Calculated properties

Task: estimate the DFT-r2SCAN result for Ta5W (P4/mmm).
Answer: plasma frequency 7.23 eV, rms Fermi velocity 5.89 ×10⁵ m/s, resistivity times mean free path 5.82 ×10⁻¹⁶ Ω m², lowest plasma frequency 5.58 eV, highest plasma frequency 7.93 eV and resistivity times mean free path along best axis 4.77 ×10⁻¹⁶ Ω m²

Q: What does DFT-r2SCAN give for MgCu3Al9 (C2/m)?
A: The plasma frequency is 5.66 eV, the rms Fermi velocity is 7.55 ×10⁵ m/s, the resistivity times mean free path is 12.5 ×10⁻¹⁶ Ω m², the lowest plasma frequency is 4.96 eV, the highest plasma frequency is 6.09 eV and the resistivity times mean free path along best axis is 11.2 ×10⁻¹⁶ Ω m².